DFT results

Within PET-OMat-S+D3(BJ) (machine-learned potential), hexagonal WMo₃S₈ in P-6m2, No. 187 (biaxial ε∥ = -1%, (0001) plane) is found to have an E_strained − E_unstrained of 3.034 meV per atom and an average of the two in-plane principal stresses (tension taken as positive) of -2.813 GPa. Within r²SCAN+D3(BJ), beta-Ge3N4 in P63/m (+2% biaxial strain in the (0001) plane) is found to have an E_strained − E_unstrained of 13.27 meV per atom and an average of the two in-plane principal stresses (tension taken as positive) of 8.486 GPa.